Calculated properties

| crystal | symmetry | case | theory | remark | result |
|---|---|---|---|---|---|
| hydroxylated monoclinic HfO2(-111), with 2.3 terminal OH and 2.3 bridging OH per nm² | - | reaction O-H* + SiH3Cl → O-SiH3* + HCl (first ligand exchange), 1.31 nm² cell | HSE06-D3(BJ)//r2SCAN+rVV10 | not checked against measurements; other bonds change too | overall reaction energy ΔE (isolated reactants → isolated products) -0.17 eV; reaction energy from isolated reactants to adsorbed products (before desorption) -0.81 eV; energy of desorption of the volatile reaction product 0.64 eV |
| hexagonal TiB2 (titanium diboride) | P6/mmm, #191 | Mg diffusing by the vacancy mechanism, on Ti's site, paired with a vacancy of Ti | PBEsol on r2SCAN geometries | not checked against measurements; may not be converged with the cell's size | binding energy of the solute–vacancy pair (positive values mean binding) -0.22 eV |